- Al2Ga2Sb3As (Fmm2): r2SCAN meta-GGA (remark: doubtful: it includes the strain energy of another functional's geometry) energy of mixing from GaAlSb2 and GaAlAs2 in the P-4m2 structure 15.99 meV/atom